Calculated properties

- InGaZnO4 (amorphous, low density, 5.24 g/cm³), O atom (bonded to 1 In, 1 Ga and 1 Zn; 3.32 Å from the defect) at an O vacancy holding one H (charge -1; as H on metal; the missing O was bonded to 2 Ga and 1 Zn; nearest metals Ga at 1.8 Å, Ga at 1.9 Å, Zn at 2.4 Å, Zn at 3.1 Å and Zn at 3.3 Å): HSE06 on r2SCAN geometries (remark: such values missed their lab check; a learned potential made the glass; metals trap two of the electrons, and in HSE06 such forms are almost never as stable as charge +1) ¹⁷O quadrupolar coupling constant C_Q 5.62 MHz